DFT results

## SnBiF5 (space group #15)
PBEsol results
a-axis lattice constant: 9.640 Å
unit-cell parameter b: 7.488 Å
lattice constant c: 8.728 Å
theoretical density: 4.853 g/cm^3
mean NN distance: 2.201 Å
β (conventional cell): 113.3 °